Simulation summary

With r²SCAN, we obtain for Cs<sub>2</sub>Cu<sub>3</sub>F<sub>12</sub>Pd (R-3m) a hole mass (in the ab plane) of 8.6 m_e and a hole mass (along c) of 2.0 m_e.
With r²SCAN, we obtain for Ag2W2O7 (C2/m) a hole mass (at 13° from the normal to the ab plane) of 0.66 m_e, a hole mass (along b) of 1.7 m_e and a hole mass (at 13° from a) of 5.7 m_e.
Calculations on AgHgPS<sub>3</sub> (Cc) with r²SCAN yield a hole mass (at 2° from c) of 0.96 m_e, a hole mass (at 2° from the normal to the bc plane) of 2.1 m_e and a hole mass (along b) of 3.1 m_e.
With r2SCAN+U, we obtain for CaV4O8 (Cm) a hole mass (along b) of 5.9 m_e and a hole mass (along a) of 9.4 m_e.
With r²SCAN, we obtain for BaCuO<sub>3</sub>Y (Cmcm) a hole mass (along c) of 1.6 m_e, a hole mass (along a) of 8.5 m_e and a hole mass (along b) of 14 m_e.
With r²SCAN, we obtain for KS<sub>4</sub>SiYb (P2<sub>1</sub>) a hole mass (along b) of 0.46 m_e and a hole mass (at 2° from a) of 7.8 m_e.
Calculations on Ag<sub>6</sub>F<sub>12</sub>Os (R-3) with r²SCAN yield a hole mass (in the ab plane) of 21 m_e.
Calculations on lanthanum zirconate (Cmc2<sub>1</sub>) with r²SCAN yield a hole mass (along c) of 3.1 m_e, a hole mass (along b) of 12 m_e and a hole mass (along a) of 18 m_e.